LDA gives KCN (R3m) a conduction-band effective mass of 0.83 m_0.